{"formula": "α-quartz SiO2", "sg": "P3221", "case": "F on O's site next to a vacancy of Si, charge -3, atom: F with 1 Si at 1.58 Å, part of the defect", "xc": "r2SCAN ΔSCF", "remark": "such values missed their lab check, which had only other elements; an unsure alignment", "core-level F 1s binding-energy shift (relative to F on O's site at charge +1) [eV]": -6.01, "initial-state part of the F 1s shift (relative to F on O's site at charge +1) [eV]": -6.20}
{"formula": "pristine α-Al2O3(0001)", "case": "F atom (bonded to C; one of 4 alike) of intact adsorbed hexafluoroacetylacetone (enol), surface coverage 0.73 nm⁻²", "xc": "HSE06 ΔSCF on r2SCAN+rVV10 geometries", "remark": "not checked against measurements; at best metastable, as a reacted form is lower; a bond of the surface opens", "core-level F 1s binding-energy shift (relative to F bonded to C in gaseous Hhfac, 1.34 Å from its heavy neighbour) [eV]": -0.49}
{"formula": "monoclinic HfO2", "sg": "P21/c", "case": "F incorporated on the O sublattice adjacent to Mg incorporated on the Hf sublattice, charge -1, on the O site with 3 Hf at 2.04 to 2.14 Å, atom: F with 2 Hf at 2.13 to 2.23 Å, 1 Mg at 2.19 Å and 4 O at 2.54 to 2.77 Å, part of the defect", "xc": "HSE06 ΔSCF on r2SCAN geometries", "remark": "such values missed their lab check, which had only other elements", "core-level F 1s binding-energy shift (relative to F on O's site at charge +1) [eV]": -1.04}